Relaxed structures from a DFT study of the In vacancy at the P core of the 30° Shockley partial in InP (F-43m)

They can include metastable forms and reference structures, such as a clean host or a free molecule. Learned potentials proposed many of the starting structures, and made any amorphous part.

The defect in the dipole's cell (In287P288, net moment 1 μB), relaxed in r2SCAN:
575
Lattice="22.3452 -20.4671 0.9988 21.172 20.4671 -0.9253 0 0 16.707" pbc="T T T"
P 13.004 9.765 -0.42
In 27.55 7.227 -0.253
In 15.431 10.619 -0.282
In 29.918 10.672 -0.329
P 15.465 13.182 -0.252
P 17.861 6.322 -0.237
P 25.143 6.373 -0.196
In 20.284 7.191 -0.197
P 20.273 9.754 -0.209
P 27.523 9.787 -0.25
In 22.688 10.614 -0.201
P 22.699 13.173 -0.157
In 17.889 14.039 -0.17
In 25.107 14.031 -0.188
P 17.966 16.598 -0.074
P 25.141 16.586 -0.101
In 20.391 17.469 -0.05
In 15.408 0.278 0.101
P 18.274 -3.821 0.222
In 20.685 -2.992 0.178
In 27.995 -2.986 0.23
P 15.942 -7.205 0.368
P 32.975 -3.748 0.366
In 11.198 -6.495 0.517
In 32.949 -6.329 0.478
P 11.268 -3.967 0.538
In 13.543 -2.781 0.475
P 8.76 -7.248 0.64
In 6.362 -3.01 0.757
In 35.416 -2.928 0.85
P 6.459 -0.453 0.896
In 4.117 0.46 1.004
P 42.965 -0.439 1.105
In 40.57 0.429 1.172
P 4.435 2.999 1.236
P 35.618 -0.394 1.283
In 6.895 3.811 1.273
P 6.939 6.368 1.398
In 35.924 3.893 1.523
P 11.961 2.714 1.614
P 35.964 6.446 1.566
In 9.397 7.129 1.556
In 11.794 10.656 1.648
P 10.042 -0.642 1.708
P 33.519 3.129 1.692
P 14.238 6.356 1.741
In 31.142 7.29 1.708
P 31.127 9.837 1.741
In 14.281 3.802 1.82
P 28.759 6.385 1.829
In 16.661 7.207 1.838
P 16.651 9.767 1.814
In 26.308 10.622 1.845
In 12.487 0.131 1.871
P 19.16 2.958 1.945
In 28.821 3.823 1.887
P 21.513 6.363 1.897
In 23.927 7.214 1.89
P 23.9 9.771 1.884
In 19.07 10.622 1.876
P 19.091 13.182 1.919
P 26.305 13.177 1.886
In 21.506 14.041 1.939
P 31.261 -0.457 1.976
P 26.421 2.964 1.952
In 21.578 3.808 1.96
P 21.569 16.6 2.035
In 23.982 17.467 2.009
P 16.853 -0.447 2.147
P 24.158 -0.446 2.1
In 19.27 0.41 2.101
In 26.563 0.409 2.065
P 19.53 -17.476 2.304
In 21.94 -16.618 2.252
P 22.004 -14.059 2.34
In 24.422 -13.213 2.337
In 21.99 -6.393 2.346
P 21.92 -3.838 2.268
In 17.098 -2.985 2.338
In 24.335 -2.997 2.268
In 33.505 0.661 2.334
In 17.194 -13.179 2.406
P 24.443 -10.653 2.373
P 17.191 -10.621 2.44
In 19.604 -9.789 2.386
In 26.866 -9.814 2.407
P 26.855 -7.254 2.382
P 19.576 -7.233 2.373
P 29.231 -3.849 2.351
In 31.65 -2.955 2.389
P 31.742 -10.744 2.532
In 14.74 -6.397 2.475
In 29.28 -6.408 2.451
P 14.71 -3.84 2.479
In 9.958 -3.091 2.529
In 12.368 -9.809 2.581
P 12.35 -7.258 2.635
P 34.163 -7.233 2.592
In 7.533 -6.438 2.737
In 36.596 -6.405 2.824
P 7.56 -3.893 2.803
In 7.879 0.404 2.85
P 36.658 -3.844 2.919
In 39.105 -3.007 3.02
P 2.987 -0.44 3.098
P 39.37 -0.456 3.241
In 0.597 0.436 3.161
In 36.978 0.378 3.354
P 8.149 2.915 3.358
P 37.096 2.965 3.577
In 10.639 3.603 3.636
P 10.611 6.218 3.667
In 34.769 7.275 3.674
In 32.376 3.987 3.808
P 32.34 6.516 3.801
In 12.997 7.192 3.81
P 13.006 9.768 3.756
In 29.922 10.654 3.844
P 15.523 2.948 3.944
P 17.885 6.366 3.941
In 27.551 7.231 3.919
P 27.52 9.787 3.925
In 15.43 10.626 3.892
P 15.455 13.191 3.924
P 30.032 2.965 3.962
In 17.939 3.809 4.02
In 25.21 3.814 4.032
P 25.145 6.372 3.976
In 20.304 7.216 3.981
P 20.285 9.775 3.966
In 22.699 10.629 3.976
P 22.714 13.189 4.017
In 17.88 14.038 4.009
In 25.123 14.048 3.987
In 30.116 0.384 4.102
P 22.804 2.964 4.053
P 17.944 16.597 4.115
P 25.188 16.61 4.073
In 20.365 17.465 4.13
P 27.724 -0.459 4.19
P 20.541 -0.441 4.18
In 15.654 0.398 4.248
In 22.944 0.411 4.172
P 23.14 -17.472 4.336
In 25.565 -16.617 4.328
P 13.237 -0.469 4.321
In 18.314 -16.618 4.402
P 25.635 -14.058 4.426
In 20.793 -13.205 4.435
P 23.202 -7.243 4.443
P 25.558 -3.85 4.377
P 18.32 -3.843 4.409
In 20.717 -2.989 4.356
In 27.98 -3.002 4.413
P 18.381 -14.051 4.485
In 28.064 -13.22 4.475
P 28.094 -10.657 4.503
P 20.805 -10.644 4.474
In 15.994 -9.789 4.547
In 23.223 -9.802 4.459
In 18.373 -6.396 4.47
In 25.624 -6.406 4.459
P 32.989 -3.735 4.539
P 13.596 -10.648 4.637
In 30.53 -9.825 4.596
P 15.967 -7.236 4.55
P 30.537 -7.245 4.553
In 32.952 -6.32 4.649
In 13.491 -2.994 4.555
In 11.112 -6.359 4.704
P 11.067 -3.778 4.727
P 8.732 -7.262 4.815
In 6.432 -3.004 4.925
In 35.456 -2.97 5.02
P 6.728 -0.446 5.013
In 4.29 0.425 5.141
In 33.588 0.654 5.134
P 42.886 -0.44 5.291
In 40.495 0.434 5.374
P 4.453 2.981 5.402
In 6.893 3.813 5.436
P 35.837 -0.469 5.487
P 6.939 6.374 5.56
In 35.949 3.902 5.684
In 9.382 7.172 5.715
P 35.971 6.453 5.753
In 11.797 10.668 5.819
P 11.85 2.867 5.86
P 33.561 3.106 5.867
P 14.233 6.353 5.922
In 31.136 7.295 5.908
P 31.124 9.838 5.925
In 14.277 3.789 5.998
In 28.811 3.826 6.03
P 28.753 6.387 6.002
In 16.658 7.215 6.014
P 16.651 9.775 5.989
In 26.31 10.618 6.022
P 19.193 2.973 6.114
P 26.413 2.964 6.125
In 21.603 3.82 6.136
P 21.527 6.374 6.073
In 23.939 7.218 6.065
P 23.902 9.774 6.061
In 19.073 10.626 6.052
P 19.095 13.185 6.092
P 26.297 13.172 6.068
In 21.51 14.044 6.111
P 31.461 -0.385 6.18
P 21.573 16.603 6.199
In 23.983 17.477 6.168
P 16.979 -0.44 6.287
P 24.132 -0.449 6.287
In 19.367 0.424 6.265
In 26.527 0.408 6.263
In 21.925 -16.612 6.428
P 19.512 -17.471 6.481
P 22 -14.053 6.517
In 24.417 -13.201 6.512
P 24.445 -10.642 6.549
In 21.987 -6.394 6.53
P 21.919 -3.838 6.46
P 29.257 -3.826 6.524
In 17.104 -2.989 6.483
In 24.333 -2.998 6.453
In 12.1 0.386 6.498
In 17.199 -13.173 6.591
P 17.19 -10.615 6.641
In 19.605 -9.789 6.572
In 26.871 -9.803 6.584
P 19.573 -7.233 6.567
P 26.864 -7.241 6.558
In 14.756 -6.414 6.648
In 29.293 -6.392 6.623
P 14.719 -3.864 6.606
In 31.678 -2.911 6.565
P 31.739 -10.713 6.702
In 12.37 -9.824 6.722
P 12.358 -7.277 6.729
P 34.162 -7.224 6.766
In 7.524 -6.454 6.92
In 9.924 -3.11 6.937
In 36.596 -6.403 7.011
P 7.526 -3.909 7.016
P 36.648 -3.845 7.126
In 39.087 -2.991 7.209
P 3.003 -0.427 7.196
In 7.675 0.44 7.232
In 0.608 0.437 7.283
P 39.313 -0.437 7.465
In 36.919 0.457 7.608
P 8.086 2.963 7.556
P 9.93 -0.629 7.726
P 37.098 3.015 7.768
In 10.549 3.762 7.843
P 10.578 6.333 7.858
In 34.756 7.292 7.856
P 13.009 9.793 7.931
In 32.361 3.905 7.959
P 32.349 6.461 7.971
In 12.999 7.222 7.98
In 29.907 10.645 8.024
P 15.564 2.983 8.113
P 29.994 2.999 8.13
P 17.9 6.391 8.114
In 27.551 7.218 8.101
P 20.288 9.785 8.144
P 27.514 9.775 8.104
In 15.438 10.635 8.069
P 15.469 13.196 8.101
In 30.165 0.449 8.211
P 22.815 2.966 8.236
In 17.977 3.841 8.181
In 25.221 3.817 8.214
P 25.145 6.372 8.157
In 20.319 7.231 8.155
In 22.702 10.63 8.153
P 22.701 13.186 8.197
In 17.894 14.046 8.183
In 25.107 14.036 8.166
P 27.768 -0.441 8.342
P 17.968 16.604 8.28
P 25.13 16.591 8.251
In 20.392 17.472 8.306
P 13.521 -0.475 8.446
P 20.543 -0.432 8.389
In 22.946 0.412 8.373
In 15.857 0.453 8.374
P 23.139 -17.473 8.501
In 25.563 -16.615 8.488
In 20.699 -2.984 8.539
In 18.328 -16.606 8.59
P 25.636 -14.058 8.592
In 20.798 -13.2 8.618
In 28.067 -13.225 8.646
In 23.23 -9.797 8.64
P 23.209 -7.238 8.623
In 25.631 -6.398 8.637
P 18.29 -3.827 8.592
P 25.57 -3.84 8.556
In 27.994 -2.987 8.584
P 18.387 -14.042 8.67
P 28.095 -10.66 8.678
P 20.813 -10.64 8.656
In 15.974 -9.768 8.741
P 30.534 -7.243 8.731
In 18.355 -6.384 8.655
P 32.975 -3.744 8.718
In 13.54 -3.022 8.697
P 13.568 -10.616 8.825
In 30.526 -9.82 8.776
P 15.939 -7.205 8.763
In 32.951 -6.325 8.828
In 11.173 -6.559 8.864
P 11.222 -4.043 8.879
P 8.736 -7.281 8.99
In 6.347 -3.008 9.107
In 35.417 -2.926 9.202
P 6.393 -0.445 9.233
In 4.059 0.465 9.354
P 42.966 -0.436 9.464
In 40.57 0.429 9.528
P 35.62 -0.393 9.638
P 4.404 3.002 9.59
In 6.852 3.832 9.633
P 6.923 6.387 9.756
In 35.925 3.895 9.88
P 35.966 6.45 9.926
In 9.361 7.202 9.931
P 9.973 -0.623 9.969
P 11.898 2.982 9.957
P 33.52 3.132 10.048
In 11.798 10.671 10.003
P 14.254 6.403 10.089
In 31.144 7.296 10.066
P 31.13 9.844 10.099
In 28.823 3.826 10.244
In 14.318 3.854 10.155
P 28.761 6.388 10.186
In 16.68 7.242 10.189
In 23.943 7.226 10.246
P 16.66 9.796 10.169
P 23.909 9.783 10.239
In 19.081 10.64 10.232
In 26.317 10.631 10.2
P 26.311 13.188 10.239
P 31.26 -0.455 10.331
P 19.195 2.982 10.29
P 26.422 2.966 10.311
In 21.606 3.828 10.312
P 21.531 6.382 10.251
P 19.097 13.197 10.275
In 21.513 14.049 10.296
In 26.56 0.41 10.428
In 12.216 0.492 10.382
P 21.574 16.607 10.391
In 23.988 17.471 10.37
P 16.965 -0.416 10.516
P 24.151 -0.441 10.477
In 19.363 0.435 10.48
In 21.94 -16.617 10.606
P 21.918 -3.831 10.636
In 24.336 -2.993 10.629
P 19.531 -17.476 10.657
P 22.008 -14.058 10.694
In 24.426 -13.213 10.691
P 24.447 -10.653 10.726
In 19.604 -9.783 10.748
P 26.858 -7.253 10.736
P 19.572 -7.225 10.741
In 21.988 -6.388 10.707
P 29.233 -3.849 10.705
In 17.091 -2.967 10.678
In 31.651 -2.954 10.744
In 33.506 0.663 10.687
In 17.193 -13.168 10.771
P 17.188 -10.607 10.819
In 26.871 -9.812 10.763
In 29.284 -6.409 10.804
P 31.732 -10.691 10.895
In 12.37 -9.792 10.943
P 34.166 -7.22 10.946
In 14.728 -6.333 10.86
P 14.671 -3.756 10.861
In 9.966 -3.078 10.855
P 12.347 -7.236 10.999
In 7.537 -6.425 11.085
P 7.567 -3.875 11.146
In 36.6 -6.398 11.178
In 7.82 0.416 11.165
P 36.661 -3.838 11.274
In 39.108 -3.005 11.376
P 2.989 -0.437 11.472
In 0.597 0.434 11.526
P 39.374 -0.455 11.599
In 36.981 0.378 11.709
P 8.12 2.922 11.701
P 37.099 2.965 11.931
In 10.567 3.726 11.974
P 10.59 6.302 12.043
In 34.771 7.289 12.031
P 13.008 9.784 12.113
In 32.378 3.994 12.164
P 32.344 6.525 12.158
In 13.005 7.212 12.161
In 15.434 10.635 12.25
In 29.929 10.681 12.198
P 15.553 3.006 12.28
P 30.034 2.969 12.319
P 17.899 6.392 12.291
P 25.15 6.378 12.334
In 20.319 7.232 12.334
In 27.556 7.243 12.275
P 20.294 9.788 12.322
P 27.53 9.801 12.28
In 22.709 10.639 12.332
P 15.458 13.199 12.281
In 25.135 14.056 12.345
P 22.804 2.968 12.416
In 17.976 3.842 12.356
In 25.211 3.819 12.391
P 22.724 13.198 12.374
In 17.884 14.043 12.366
P 25.209 16.617 12.428
P 27.727 -0.457 12.549
In 30.118 0.387 12.459
P 17.948 16.601 12.471
In 20.371 17.466 12.489
P 20.518 -0.428 12.602
P 13.225 -0.219 12.646
In 22.932 0.415 12.558
In 15.729 0.474 12.558
P 23.135 -17.473 12.693
In 25.557 -16.616 12.693
P 25.561 -3.85 12.733
In 20.704 -2.979 12.717
In 18.318 -16.621 12.756
P 18.387 -14.055 12.838
P 25.633 -14.058 12.785
In 20.797 -13.206 12.79
In 28.06 -13.218 12.844
P 20.812 -10.645 12.828
In 23.228 -9.802 12.813
P 23.207 -7.244 12.797
In 18.362 -6.375 12.832
In 25.629 -6.406 12.815
P 18.295 -3.819 12.767
In 27.983 -3.002 12.769
P 28.095 -10.655 12.863
In 15.983 -9.74 12.916
P 15.941 -7.171 12.941
P 30.537 -7.238 12.915
P 32.99 -3.733 12.893
In 13.425 -2.842 12.929
P 13.596 -10.63 12.998
In 30.526 -9.814 12.973
In 32.954 -6.318 13.007
In 11.111 -6.291 13.054
P 11.038 -3.689 13.091
P 8.741 -7.229 13.168
In 6.457 -2.995 13.288
In 35.457 -2.97 13.374
P 6.773 -0.442 13.378
In 4.326 0.42 13.508
In 33.591 0.655 13.486
P 42.893 -0.441 13.657
In 40.501 0.431 13.733
P 35.838 -0.47 13.84
P 4.457 2.978 13.761
In 6.898 3.8 13.809
P 6.941 6.363 13.923
In 35.951 3.903 14.036
P 11.916 2.779 14.084
P 35.975 6.454 14.104
In 9.38 7.164 14.124
P 33.564 3.108 14.219
In 11.795 10.663 14.183
P 14.233 6.355 14.275
In 31.139 7.313 14.262
P 16.651 9.77 14.345
P 31.13 9.86 14.278
In 14.313 3.795 14.354
In 28.812 3.834 14.385
P 21.519 6.367 14.429
P 28.758 6.396 14.357
In 16.661 7.21 14.371
In 23.934 7.218 14.422
P 23.907 9.776 14.416
In 19.073 10.623 14.409
In 26.316 10.631 14.378
P 19.097 13.182 14.447
P 26.317 13.187 14.425
P 31.466 -0.384 14.533
P 12.469 0.689 14.505
P 19.164 2.968 14.472
P 26.414 2.967 14.482
In 21.585 3.81 14.496
In 21.513 14.044 14.467
In 23.997 17.475 14.524
In 26.528 0.412 14.621
P 21.583 16.603 14.555
P 16.801 -0.412 14.725
P 24.134 -0.449 14.654
In 19.252 0.421 14.669
P 19.515 -17.475 14.835
In 21.927 -16.616 14.787
P 21.917 -3.838 14.811
In 17.07 -2.957 14.832
In 24.332 -2.999 14.807
P 22.002 -14.057 14.872
In 17.202 -13.172 14.937
In 24.418 -13.203 14.872
P 24.447 -10.645 14.904
In 19.608 -9.785 14.922
In 26.872 -9.804 14.944
P 19.575 -7.228 14.914
P 26.867 -7.243 14.913
In 21.99 -6.394 14.881
P 29.26 -3.825 14.88
In 31.681 -2.91 14.92
P 17.195 -10.614 14.981
In 29.294 -6.39 14.984
In 14.714 -6.295 15.03
P 14.638 -3.692 15.018
P 31.737 -10.72 15.077
In 12.372 -9.788 15.075
P 12.348 -7.23 15.078
P 34.162 -7.228 15.124
In 7.545 -6.415 15.28
In 9.954 -2.944 15.34
In 36.595 -6.405 15.369
P 7.577 -3.871 15.379
P 36.647 -3.847 15.481
In 39.087 -2.993 15.564
P 3.033 -0.43 15.561
In 0.631 0.433 15.643
In 7.807 0.378 15.612
P 39.311 -0.439 15.82
P 8.122 2.926 15.9
In 36.918 0.456 15.962
P 37.098 3.013 16.12
P 10.121 -0.51 16.183
In 10.63 3.556 16.212
P 10.612 6.187 16.2
In 34.757 7.294 16.203
In 32.362 3.907 16.309
P 32.35 6.464 16.32
In 12.988 7.189 16.342
P 15.47 2.859 16.482
P 29.996 3 16.482
In 17.905 3.75 16.547
In 30.172 0.451 16.562
P 22.802 2.962 16.592
In 25.212 3.816 16.568
P 20.503 -0.44 16.742
P 27.777 -0.44 16.692
In 22.915 0.409 16.723
P 23.147 -17.475 16.858
In 18.329 -16.611 16.941
In 25.572 -16.622 16.85
P 25.573 -3.843 16.905
P 25.637 -14.063 16.95
P 18.388 -14.047 17.015
In 20.798 -13.203 16.969
In 28.068 -13.235 17.007
P 28.095 -10.668 17.037
P 20.815 -10.643 17.004
In 23.23 -9.799 16.991
P 23.212 -7.241 16.972
In 18.357 -6.376 16.999
In 25.633 -6.4 16.989
In 15.975 -9.769 17.071
In 30.526 -9.826 17.145
P 30.533 -7.248 17.091
P 13.569 -10.612 17.167
